Calculated properties

the dissociation of adsorbed SiHF into adsorbed SiF and adsorbed H on the Ru/Si-terminated (110) surface of CsCl-type RuSi was studied in harmonic transition-state theory on RPBE//rev-vdW-DF2, where its log10 of the forward rate coefficient in s⁻¹ at 200 °C equals 6.1, its log10 of the forward rate coefficient in s⁻¹ at 300 °C equals 7.4, its log10 of the forward rate coefficient in s⁻¹ at 400 °C equals 8.3 and its log10 of the backward rate constant in site⁻¹ s⁻¹ at 300 °C and unit coverages equals 7.2.
Within one-shot HSE06 on r2SCAN+rVV10 orbitals and geometries, free-standing TiO$_{2}$ in the rutile structure (P42/mnm, (101) slab, thickness = 6 cation layers) (2×1 supercell, 2 × (O adsorbed as peroxide) per 50 Å² cell on each surface) (remark: not checked against measurements) is found to have a γ$_{surf}$ (mean of both faces, relative to the crystal and free O2 at 0 K) of 1.45 J/m^2, a reaction energy per O added to the bare film as a peroxide from O$_{2}$ (negative if favourable) of 0.544 eV and a change in ionization potential relative to the bare film (from the bulk VBM, averaged over both surfaces) of 0.48 eV.
Ir substituting for Cu at the (111) coherent twin boundary in Cu [Fm$\bar{3}$m, cubic] was studied in RPBE on r2SCAN geometries (remark: not checked against measurements), where its segregation energy at the site closest to the fault plane (negative = bound) equals 0.016 eV and its E$_{seg}$ at the most stable site near the fault, negative for binding equals -0.008 eV.
A surface Ru atom (bonded to 6 O; 1.1 Å below the surface's top heavy atom; one of 6 alike) of bare, unpassivated (110) RuO$_{2}$ was studied in r2SCAN ΔSCF on r2SCAN+rVV10 geometries (remark: its calibration, in a metal, may not carry over), where its binding energy E$_{b}$ of the ruthenium 3d5/2 level with respect to the Fermi energy after calibration to one experimental line equals 281.12 eV.
Within r2SCAN+rVV10, the etch step (*N)2(*NH)Si(NH2) + HF(g) → (*N)2SiF(NH2)···*NH2 (HF adding across the Si-N back bond (to *NH)) on β-Si$_{3}$N$_{4}$(0001) terminated with 6.0 NH$_{2}$/nm² and 6.0 NH/nm² (1.50 nm² surface cell) (remark: the saddle covers only part of the step) is found to have a Bader charge of the reacting Si atom at the transition state of 3.21 e, a Bader charge of the reacting N atom at the transition state of -1.83 e, a Bader charge of the reacting F atom at the transition state of -0.84 e and a Bader charge of the reacting H atom at the transition state of 0.51 e.
Within hybrid DFT (HSE06), Pt on Si's site in alpha-quartz SiO2 [P3221] (charge +1, spin 1/2, about C2 symmetry, nucleus: O with 2 Si at 1.60 to 1.61 Å, 4.27 Å from the atom with the most spin, mean of 2 alike) (remark: the ground state is unsure) is found to have a principal component of A(¹⁷O) with the smallest absolute value of -1.25 MHz, a ¹⁷O principal hyperfine coupling constant (middle by magnitude) of -1.43 MHz, a largest-magnitude principal value of the ¹⁷O hyperfine tensor of -10.2 MHz and a core spin-polarisation contribution to A$_{iso}$(¹⁷O) of 2.27 MHz.
Within ωB97X-D3(BJ), the gas-phase reaction HfCp2Cl2 + B(OH)(OSiH3)2 → Hf(OB(OSiH3)2)CpCl2 + CpH (second reactant: a molecular model of boron's hydroxyl; surface modeled: silica) is found to have a Hf–C bond distance (reacting bond, first reactant) of 2.48 Å, a Hf–C Mayer bond order in the first reactant (reacting bond) of 1.80, a net charge on the Hf atom in reactant 1 by Hirshfeld partitioning of 0.51 e, a length of the hydrogen–oxygen bond that reacts in the second reactant of 0.96 Å and a Mayer bond order in reactant 2 of the H–O bond involved in the reaction of 0.91.
Within harmonic transition-state theory on optB88-vdW//rev-vdW-DF2, CH$_{2}$CHCHCH$_{2}$O* + O* -> CH$_{2}$CHCHCHO* + OH* on Ir (211) (remark: the same calculation in rev-vdW-DF2 missed its lab check on barriers) is found to have a log10 of the forward reaction rate per site in s⁻¹ at unit coverages and 200 °C of -10.2, a log10 of the forward reaction rate per site in s⁻¹ at unit coverages and 300 °C of -6.2, a log10 of the forward reaction rate per site in s⁻¹ at unit coverages and 400 °C of -3.3 and a log10 of the backward rate constant in site⁻¹ s⁻¹ at 300 °C and unit coverages of -9.5.
Within DFT (r2SCAN), an added Sn atom in a-SiO$_{2}$ (charge state +2, averaged over the lowest-energy site in each cell) (remark: a learned potential made the glass) is found to have a Q$_{B}$(Sn) of 1.57 e and a total spin moment of the cell of 0 Bohr magnetons.
a 3-atom Cu cluster on bare TaC(100) (lowest heaped or upright form) was studied in r2SCAN+rVV10, where its r$_{min}$(Cu-Cu) within the cluster equals 2.29 Å, its shortest adsorbate–C(surface) distance equals 1.87 Å, its total Bader charge of the cluster equals -0.03 e, its m$_{s}$ of the cluster (Hirshfeld, net) equals 0.0 Bohr magnetons and its E$_{adh}$ (vs. isolated cluster at its as-adsorbed geometry, positive if bound) equals 5.13 eV.
Within ωB97M-V//ωB97X-D3(BJ), gaseous GaH2(NMe3) (name: dihydrido(trimethylamine)gallium) is found to have an energy of the relaxed cation relative to the cation at the neutral geometry of -1.06 eV.
Within r2SCAN+rVV10, La-doped wurtzite Al$_{0.83}$Sc$_{0.17}$N with La on 8.33% of cation sites (stress-free, Al$_{36}$Sc$_{8}$La$_{4}$N$_{48}$ SQS supercell, one configuration) is found to have an average Born effective charge of Al perpendicular to the c axis of 2.62 e, a Z*$_{33}$(Al), mean, with axis 3 along c of 2.74 e, an average Born effective charge of La perpendicular to the c axis of 3.71 e, a Z*$_{33}$(La), mean, with axis 3 along c of 3.82 e, an average Born effective charge of Sc perpendicular to the c axis of 3.07 e and a Z*$_{33}$(Sc), mean, with axis 3 along c of 3.33 e.
Within HSE06 ΔSCF on r2SCAN geometries, the O atom (of those within 4 Å) whose 1s level changes most at interstitial H (charge -1) in amorphous oxide with a metal composition of In:Ga:Zn = 2:1:3 (remark: not checked against measurements; a learned potential made the glass; without the cell's charged background, about 0.2 eV higher per unit of positive charge; some sites aren't minima in HSE06; some sites include a lasting rearrangement of the glass; most sites probably have a lower form) is found to have a mean O 1s binding energy of 8 sites minus that of all O atoms in the defect-free film of -0.18 eV, an E$_{b}$(O 1s, lowest of 8 sites) − E$_{b}$(O 1s, defect-free film mean) of -0.56 eV and an O 1s binding energy minus its mean over O atoms in the defect-free film, highest of 8 sites of 0.37 eV.
polar o-ZrO$_{2}$ with 9.38% of the cations replaced by Pb and 4.69% of the O sites left vacant as compensation (cell and ions relaxed to zero stress, single Zr$_{29}$Pb$_{3}$O$_{61}$ SQS cell, single-domain state, 1 along the long axis, 3 along P measured from the fluorite phase) was studied in r2SCAN+rVV10 (remark: not checked against measurements), where its stiffness coefficient C11 equals 300 GPa, its stiffness coefficient C22 equals 282 GPa, its stiffness coefficient C33 equals 304 GPa, its stiffness coefficient C23 equals 92 GPa, its stiffness coefficient C13 equals 85 GPa and its stiffness coefficient C12 equals 104 GPa.
polar orthorhombic (Pca21) HfO2 with N on 3.12% of the anion sites and F on 3.12% of the anion sites (stress-free, Hf32O60N2F2 cell, single domain, axis 1 the long one and 3 along the polarization as counted from fluorite) was studied in DFT (LDA) (remark: not checked against measurements), where its piezoelectric modulus d$_{33}$ equals -1.7 pm/V, its piezoelectric modulus d$_{31}$ equals -1.5 pm/V, its piezoelectric modulus d$_{32}$ equals -1.8 pm/V, its piezoelectric modulus d$_{15}$ equals -1.6 pm/V, its piezoelectric modulus d$_{24}$ equals 7.0 pm/V and its clamped-film piezoelectric coefficient d33,f along c equals -2.83 pm/V.
A Ga atom (bonded to 4 O at 1.86 to 1.97 Å) in a-InGaZnO$_{4}$ cooled at a rate of 3 × 10¹² K/s (defect-free, melt-quenched sample 5) was studied in r2SCAN with semicore states (remark: such values missed their lab check; a learned potential made the glass; the sign means little, as η is near 1), where its gallium-71 quadrupolar coupling C_Q equals -30.1 MHz.
polar orthorhombic (Pca21) HfO2 ((101) film at +1% biaxial strain, uniform polarization reversal with the polar and spacer layers swapping roles) was studied in r2SCAN+rVV10 (remark: this method missed its lab check; real films switch at far lower fields), where its E$_{c}$,int from the path's maximum slope, forward direction equals 17.2 MV/cm and its intrinsic coercive field from max. dE/dP along the path, backward switching equals 17.2 MV/cm.
Al_Ru in the outermost atomic layer of Ru(10$\bar{1}$1) was studied in RPBE on rescaled rev-vdW-DF2 geometries (remark: the same calculation in rev-vdW-DF2 missed its lab check on pure metals), where its energy to replace one ruthenium atom with aluminum using the elemental solids as reservoirs equals -1.61 eV and its ΔE$_{seg}$ (this site minus the equivalent site at 4.4 Å depth) equals -0.91 eV.
the gas-phase ion-pair formation e⁻ + Hf(MeCp)(NMe2)3 → Hf(MeCp)(NMe2)2⁺ + NMe2⁻ + e⁻ was studied in r2SCAN-D4//ωB97X-D3(BJ) (remark: not checked against measurements), where its 0 K thermochemical limit for the reaction equals 8.45 eV.
the gas-phase reaction (LiH)2 → 2 LiH was studied in PBE0-D3(BJ)//ωB97X-D3(BJ) (remark: not checked against measurements), where its bond dissociation energy (BDE) at 0 K equals 2.00 eV.
Within LAK on r2SCAN geometries, an O atom (neighbours Ga at 1.84 Å (which has 3 O), Ga at 1.88 Å (4 O), Zn at 1.97 Å (4 O); 2.86 Å from the defect) at an O vacancy holding one H (charge 0; as H on metal; the missing O was bonded to 3 Ga; nearest metals Ga at 1.7 Å, Ga at 1.9 Å, Ga at 2.2 Å, Zn at 3.1 Å and Ga at 3.1 Å) in gallium zinc oxide (amorphous, 2 Ga per 1 Zn) (remark: not checked against measurements; a learned potential made the glass; this form is never the stable one in HSE06) is found to have a ¹⁷O isotropic hfcc of -65.0 MHz, a principal value of A(¹⁷O) with the smallest magnitude of -51.9 MHz, an intermediate-magnitude ¹⁷O A-tensor principal component of -52.0 MHz and a ¹⁷O hyperfine principal value (largest in magnitude) of -91.2 MHz.
Within TASK on r2SCAN geometries, the anti-phase boundary on the (110) plane in Ga1 Sb1 [F$\bar{4}$3m, cubic] (2% in-plane biaxial tension (strain), periodic images 30 Å apart) (remark: not checked against measurements) is found to have a calculated decrease in band gap of 0.152 eV, a valence band edge shift with respect to the perfect crystal of 0.148 eV and a conduction band offset relative to the perfect crystal (positive upward) of -0.004 eV.
Within B3LYP-D4/C-PCM with no outer waters, [Ba(C$_{6}$H$_{4}$O$_{2}$)(H$_{2}$O)$_{8}$] dissolved in water (distorted bicapped square antiprismatic, singlet, ligand bound by 2 phenolic O; ligand, in any protonation state: catecholate) is found to have a shortest bond length from Ba to the ligand's phenolic O of 2.783 Å, a longest bond length from Ba to the ligand's phenolic O of 2.860 Å, a shortest Ba–O(water) distance of 2.819 Å and a Ba–H2O bond length (max) of 2.988 Å.
an interstitial O2 molecule in amorphous Ga-Zn oxide (Ga:Zn = 1:5) (at a site beside a void where it rests at charge 0 as a triplet O2 molecule, with O bonded to Zn at 2.40 Å, and O bonded to no metal) was studied in HISS (remark: a learned potential made the glass; not checked against measurements, and a related check on crystals missed; one site in one model), where its transition level ε(−2/0) measured down from the CBM equals 1.39 eV, its transition level ε(−1/0) measured down from the CBM equals 1.60 eV and its transition level ε(−2/−1) measured down from the CBM equals 1.18 eV.
the aqueous cleavage of the Si-O bond of Si(OH)3-OSiH3 (a cluster model of SiO2) by F⁻ (1 further explicit water, etchant at 1 mol/L, associative path) was studied in B3LYP-D4/C-PCM (remark: this method missed its lab check; with so few waters the separated reactants lie too high, so the etchant seems too reactive), where its increase in Gibbs energy at 25 °C across the pair of points setting the barrier in ωB97M-V equals 33.9 kJ mol⁻¹.
Within r2SCAN-D4//ωB97X-D3(BJ), the gas-phase ion-pair formation e⁻ + TaCl2(NMe2) → TaCl2⁻ + NMe2⁺ + e⁻ (remark: not checked against measurements; a ground state's spin is unsure; the ion is taken intact, though it has a lower isomer) is found to have a 0 K thermochemical limit for the reaction of 11.32 eV.
Within RPBE//rev-vdW-DF2, Co(CH$_{2}$CHCH)(CO)$_{3}$ adsorbate on CoSi$_{2}$(111), Si-terminated (remark: the same calculation in rev-vdW-DF2 missed its lab check) is found to have a reaction energy to form it from solid cobalt and gaseous CH$_{4}$, H$_{2}$O and H$_{2}$ of 9.79 eV.
The reaction Mo(CO)6 → Mo(CO)5* + CO* at a full inhibitor layer of N,N-dimethylaniline (bound by PhNMe2 → C8H10N* + ½ H2; 2.0 per nm²) on bare W(110) (1.48 nm² cell) was studied in r2SCAN+rVV10 (remark: not checked against measurements), where its apparent activation energy relative to the separated reactants equals -0.09 eV, its transition-state energy relative to the adsorbed state equals 0.46 eV, its increase in TS energy caused by the inhibitor, relative to the uninhibited surface, each at its best site equals 5.51 eV and its ΔE$_{r}$ for forming the adsorbed products from the non-interacting reactants equals -2.16 eV.
Within ωB97M-V without VV10//ωB97X-D3(BJ), gaseous GaMe2(NiPr2) (name: (diisopropylamido)dimethylgallium) is found to have a molecular dipole moment of 0.23 D.
Within DFT (r2SCAN), RuAl(110) (CsCl type) + 0.75 ML self-adatoms (random lattice sites) (ensemble average over 2 supercells, each 101 Å² in surface area) (remark: not checked against measurements) is found to have a fraction of reflected electrons with conserved in-plane wavevector of 0.35 and a fraction of electrons undergoing interband reflection of 0.44.
The reaction C4H9S* + H2O → BuSH + OH* at a full inhibitor layer of butanethiol (bound by BuSH → C4H9S* + ½ H2; 6.1 per nm²) on clean Co(0001) (1.47 nm² supercell) was studied in optB88-vdW//r2SCAN+rVV10 (remark: r2SCAN+rVV10 missed its lab check on layers' densities and losses; a higher saddle may lie on the way), where its apparent activation energy relative to the separated reactants equals 1.25 eV and its largest barrier from any local minimum along the path equals 0.83 eV.
*CH$_{2}$OH → *CHOH + *H on the Al/Ni-terminated NiAl(110) facet was studied in optB88-vdW//rev-vdW-DF2 (remark: not checked against measurements), where its reaction energy for separately adsorbed reactants and products equals 0.34 eV.